First-principles data

Compound  Case  Theory  Remark  ICOHP_avg,before of retained Ni–Si back bonds for surface Ni that ends up bonded to 1 added N [eV]  Mean ICOHP of the intact Ni–Si back bonds after modification, for surface Ni bonded to 1 added N [eV]
NiSi(010) (Pnma, b < a and b < c) with 3.5 N atoms per nm² adsorbed on the clean surface  1.13 nm² supercell  r2SCAN+rVV10  a rebuilt layer, which a real surface needn't reach; from a provisional projection; the starting surface has a lower form  -2.04  -1.93